NaCaSiO3(OH) (space group P21), Li on Ca's site by r²SCAN with HSE06 band edges (remark: further charges may be stable) => (0/−1) acceptor level above the valence band 1.95 eV, (0/−1) acceptor level below the conduction band 4.35 eV
smithsonite (zinc carbonate), vacant Zn site (Va_Zn) by r²SCAN with HSE06 band edges (remark: further charges may be stable) => (−1/−2) double acceptor level above the valence band 1.62 eV, (−1/−2) double acceptor level below the conduction band 4.21 eV
Ba2YTaO6 (barium yttrium tantalate) (space group I4/m), Ba antisite on the Y site (Ba_Y) by DFT-HSE06 => (+1/0) donor level above the valence band 0.56 eV, (+1/0) donor level below the conduction band 4.50 eV, (0/−1) acceptor level above the valence band 0.88 eV, (0/−1) acceptor level below the conduction band 4.19 eV
In3AlO6 (space group R-3), H interstitial (H_i) by DD-RSH-CAM => (+1/0) donor level above the valence band 4.52 eV, (+1/0) donor level below the conduction band 0.03 eV
InSiO3 (space group P-31m), substitutional S on the O site (S_O) by DFT-HSE06 => (+2/0) transition level above the valence band 1.50 eV, (+2/0) transition level below the conduction band 2.85 eV
GaVO4 (space group C2/m), Ga on V's site by r²SCAN with HSE06 band edges (remark: further charges may be stable) => (0/−1) acceptor level above the valence band 0.96 eV, (0/−1) acceptor level below the conduction band 2.75 eV, (−1/−2) double acceptor level above the valence band 1.79 eV, (−1/−2) double acceptor level below the conduction band 1.92 eV
Sm(SeO3)Cl (space group Pnma), Zr on Sm's site by DFT-HSE06 (remark: 4f levels left out) => (+1/−1) transition level above the valence band 3.89 eV, (+1/−1) transition level below the conduction band 2.15 eV
CaHfTi2O7 (space group P-1), vacant Ca site (Va_Ca), 2i site at (0.0, 0.25, 0.01) by r²SCAN with HSE06 band edges => (+4/+2) transition level above the valence band 0.28 eV, (+4/+2) transition level below the conduction band 4.35 eV, (+2/+1) double donor level above the valence band 1.05 eV, (+2/+1) double donor level below the conduction band 3.58 eV
monoclinic ZrO2 (space group P21/c), interstitial Ru by r²SCAN with HSE06 band edges (remark: further charges may be stable) => (+4/+3) transition level above the valence band 1.28 eV, (+4/+3) transition level below the conduction band 3.93 eV, (+3/+2) triple donor level above the valence band 1.96 eV, (+3/+2) triple donor level below the conduction band 3.25 eV, (0/−2) transition level above the valence band 4.46 eV, (0/−2) transition level below the conduction band 0.74 eV
zinc blende indium phosphide (space group F-43m), substitutional Te on the P site (Te_P) by r²SCAN+rVV10 with HSE06 band edges (remark: further charges may be stable) => (+1/0) donor level above the valence band 1.41 eV, (+1/0) donor level below the conduction band 0.01 eV; vs measured: InP (F-43m): defect level below the conduction band = 7 meV (for Te, donor)
BiInTeS2 (space group P2_1/m), H interstitial (H_i) by r²SCAN+rVV10 with HSE06 band edges => (+1/−1) transition level above the valence band 1.40 eV, (+1/−1) transition level below the conduction band 0.22 eV
SrLaAsSe (space group R3m), vacant Se site (Va_Se) by DFT-HSE06 (remark: further charges may be stable) => (+2/+1) double donor level above the valence band 0.82 eV, (+2/+1) double donor level below the conduction band 0.55 eV